{"formula": "RbTlSe2", "sg": "I4/mcm", "case": "element: Rb", "xc": "r2SCAN+rVV10, harmonic", "single-axis r.m.s. atomic displacement √⟨u²⟩ of Rb at T = 298 K (r2SCAN meta-GGA) [angstrom]": 0.154}